- Mg2BrCl3 in Cm, #8: PBE+D3(BJ) ρ 2.796 g/cc, avg. NN distance r_NN 2.529 Å, a 13.56 Å, b 3.670 Å, c 6.343 Å, lattice angle β of the conventional cell 117.8 degrees
- HfZr5CN5 in Cm, #8: r²SCAN ρ 8.167 g/cc, avg. NN distance r_NN 2.279 Å, a 14.16 Å, b 3.252 Å, c 6.502 Å, lattice angle β of the conventional cell 103.3 degrees
- Ge3Sn2Si3 in Cm, #8: GGA-PBE ρ 4.189 g/cc, avg. NN distance r_NN 2.477 Å, a 10.44 Å, b 4.132 Å, c 9.914 Å, lattice angle β of the conventional cell 90.08 degrees
- YNi3Rh2 in P6/mmm, #191: GGA-PBEsol ρ 9.049 g/cc, avg. NN distance r_NN 2.539 Å, a 4.928 Å, c 4.109 Å, average distance from Ni to its 6 nearest neighbors 2.475 Å, average distance from Rh to its 6 nearest neighbors 2.499 Å
- PbSiGeC in I212121: GGA-PBEsol ρ 7.032 g/cc, avg. NN distance r_NN 2.154 Å, a 5.155 Å, b 5.501 Å, c 10.66 Å, average distance from Ge to its 4 nearest neighbors 2.547 Å
- Ga2HfZrP4F2 in Imm2, #44: GGA-PBEsol ρ 5.046 g/cc, avg. NN distance r_NN 2.329 Å, a 3.816 Å, b 14.89 Å, c 6.616 Å, average distance from Hf to its 6 nearest neighbors 2.605 Å
- K5Ba2Sb3 in I4/mmm, #139: GGA-PBEsol ρ 3.236 g/cc, avg. NN distance r_NN 3.576 Å, a 5.808 Å, c 25.42 Å, average distance from Ba to its 4 nearest neighbors 3.467 Å
- La4ScIn3O12 in P-1, #2: GGA-PBEsol ρ 6.878 g/cc, avg. NN distance r_NN 2.180 Å, a 5.685 Å, b 5.902 Å, c 8.181 Å, average distance from In to its 6 nearest neighbors 2.169 Å
- Mg2Zn3CdSSe5 in P3m1, #156: GGA-PBE ρ 4.329 g/cc, avg. NN distance r_NN 2.516 Å, a 4.123 Å, c 20.43 Å, average distance from Zn to its 4 nearest neighbors 2.495 Å, average distance from Cd to its 4 nearest neighbors 2.609 Å
- GaAlN2 in Pmn21: GGA-PBE ρ 4.627 g/cc, avg. NN distance r_NN 1.915 Å, a 3.172 Å, b 5.495 Å, c 5.136 Å, average distance from Ga to its 4 nearest neighbors 1.965 Å
- Sc8YGaN10 in P2/m: GGA-PBEsol ρ 4.806 g/cc, avg. NN distance r_NN 2.223 Å, a 5.505 Å, b 3.177 Å, c 13.16 Å, lattice angle β of the conventional cell 98.67 degrees
- Cs3BiAs2F18 in P-3, #147: r²SCAN ρ 4.372 g/cc, avg. NN distance r_NN 1.988 Å, a 7.775 Å, c 7.978 Å, average distance from As to its 6 nearest neighbors 1.748 Å, average distance from Bi to its 6 nearest neighbors 2.011 Å
- Sc4Au4SnGe3 in P-43m, #215: r²SCAN ρ 8.681 g/cc, avg. NN distance r_NN 2.710 Å, a 6.295 Å, average distance from Sn to its 4 nearest neighbors 2.773 Å, average distance from Ge to its 4 nearest neighbors 2.710 Å
- GaAl2B3As6 in Cm, #8: GGA-PBE ρ 4.547 g/cc, avg. NN distance r_NN 2.197 Å, a 14.11 Å, b 3.679 Å, c 8.839 Å, lattice angle β of the conventional cell 105.4 degrees
- Al2InGa3P6 in Cm, #8: r²SCAN ρ 3.635 g/cc, avg. NN distance r_NN 2.312 Å, a 13.23 Å, b 3.893 Å, c 11.14 Å, lattice angle β of the conventional cell 116.1 degrees
- Li4Zn2SiGeO8 in Pm, #6: GGA-PBEsol ρ 3.861 g/cc, avg. NN distance r_NN 1.798 Å, a 4.988 Å, b 6.140 Å, c 5.438 Å, lattice angle β of the conventional cell 90.07 degrees